Calculated properties

## wurtzite beryllia, substitutional Ru on the Be site, 12.5% Ru
DD-r2SCANH results
calculated HOMO-LUMO energy gap ΔEHL: 5.520 eV

## Cu2CdSnTe4 (No. 121), substitutional Fe on the Cu site, 1 in 8
HSE06 results
calculated HOMO-LUMO energy gap ΔEHL: 0.501 eV
total spin moment ms of the cell: 3 μ_B
maximum local spin moment: 3.011 μ_B

## ordered In0.5Al0.5Se (No. 160)
HSE06 results
calculated HOMO-LUMO energy gap ΔEHL: 0.105 eV

## In2Ga2P3Sb (No. 1), substitutional Si on the Ga site (site 2 of 2), 1 in 8
vdW-DF3-opt2 results
calculated HOMO-LUMO energy gap ΔEHL: 0.000 eV